Calculated properties

| Crystal | Space group | System | Method | Calculated bandgap energy [eV] |
|---|---|---|---|---|
| Mn4NbN4 | P-42m, No. 111 | - | r2SCAN | 0.00 |
| YSi5 | P2/m, No. 10 | - | r2SCAN | 0.00 |
| Cs4AuInSn3 | Cc, No. 9 | - | HSE06 | 0.86 |
| LiMg2Fe3O4(BO3)2 | Pbam, No. 55 | - | r2SCAN+U | 2.34 |
| Cu7Ga4 | Pmm2 | no spin | r2SCAN | 0.00 |
| Mg2AsBr | I-42d, No. 122 | - | HSE06 | 2.23 |
| Mo5NiP2 | Ima2 | - | r2SCAN+rVV10 | 0.00 |
| BaCdSnTe4 | Ama2 | - | G0W0 with spin-orbit coupling | 1.54 |